r²SCAN run on Mg2IrH5 (P4/nmm) finished: mass density = 5.63 g/cc, decomposition energy (negative if stable) = -22 meV atom⁻¹, crystal binding energy relative to isolated atoms = 3.21 eV atom⁻¹
r2SCAN+rVV10 run on cubic perovskite rubidium calcium hydride finished: mass density = 2.36 g/cc, decomposition energy (negative if stable) = 13 meV atom⁻¹, crystal binding energy relative to isolated atoms = 2.53 eV atom⁻¹
r2SCAN+U run on lithium cobalt arsenate (LiCoAsO4) (#122) finished: mass density = 4.88 g/cc, decomposition energy (negative if stable) = 28 meV atom⁻¹
r²SCAN run on LiLaO2 (#156) finished: mass density = 4.72 g/cc, decomposition energy (negative if stable) = 151 meV atom⁻¹, crystal binding energy relative to isolated atoms = 5.69 eV atom⁻¹
r²SCAN run on RaLuCuSe3 (C2/m) finished: mass density = 6.97 g/cc, decomposition energy (negative if stable) = 159 meV atom⁻¹, crystal binding energy relative to isolated atoms = 4.48 eV atom⁻¹
r2SCAN+rVV10 run on Be2CrO4H (#166) finished: mass density = 3.74 g/cc, crystal binding energy relative to isolated atoms = 5.62 eV atom⁻¹
r2SCAN+rVV10 run on Hf(HPO3)2 (#147) finished: mass density = 4.19 g/cc, decomposition energy (negative if stable) = -21 meV atom⁻¹, crystal binding energy relative to isolated atoms = 5.59 eV atom⁻¹
r2SCAN+U+rVV10 run on MgMn3AsCl5 (#11) finished: mass density = 3.35 g/cc, decomposition energy (negative if stable) = -16 meV atom⁻¹
r²SCAN run on MgTi2Cu2P4 (#164) finished: mass density = 4.38 g/cc, decomposition energy (negative if stable) = 25 meV atom⁻¹, crystal binding energy relative to isolated atoms = 4.36 eV atom⁻¹, density of states at the Fermi level = 0.24 per eV per atom
r²SCAN run on Mg3CuAu2Al3 (P-62m) finished: mass density = 6.67 g/cc, crystal binding energy relative to isolated atoms = 3.35 eV atom⁻¹, density of states at the Fermi level = 0.32 per eV per atom
r²SCAN run on CsGdO2 (#166) finished: mass density = 6.99 g/cc, decomposition energy (negative if stable) = -47 meV atom⁻¹, crystal binding energy relative to isolated atoms = 5.40 eV atom⁻¹
r²SCAN run on BaSi5PN9 (#8) finished: mass density = 3.84 g/cc, decomposition energy (negative if stable) = 28 meV atom⁻¹, crystal binding energy relative to isolated atoms = 5.73 eV atom⁻¹